With optPBE-vdW, we obtain for a Cr-on-Cu substitution (site 2 of 2) in Cu2ZnGeTe4 (I-4) (on 1 of 8 sublattice sites) (remark: doubtful: it includes the strain energy of another functional's geometry) a ΔE_sub of 0.88 eV.

With r²SCAN, we obtain for a Zr-on-Sc substitution (site 2 of 2) in Y3Sc2In3N8 (Cm) (on 1 of 4 sublattice sites) a ΔE_sub of 0.30 eV.

With HSE, we obtain for a Zr-on-Ca substitution in CaPd2Sb (Pnma) (on 1 of 8 sublattice sites) a ΔE_sub of 0.86 eV.

With r2SCAN+rVV10, we obtain for Al substituting for Ni in Ru2NiB2 (P4/mbm) (1 in 8) a ΔE_sub of -0.32 eV.

With HSE, we obtain for a P-on-S substitution (site 1 of 2) in GaAlS3 (R32) (on 1 of 24 sublattice sites) a ΔE_sub of 2.37 eV.

Calculations on an O-on-N substitution in Ba8AuN2 (P-1) (on 1 of 6 sublattice sites) with r²SCAN yield a ΔE_sub of -3.76 eV.

With r²SCAN, we obtain for Pb substituting for Bi in Sr5Bi3 (P63/mcm) (1 in 12) a ΔE_sub of 0.88 eV.

With HSE, we obtain for a Ga-on-In substitution in Zr4InN2 (Cmcm) (on 1 of 4 sublattice sites) a ΔE_sub of -0.93 eV.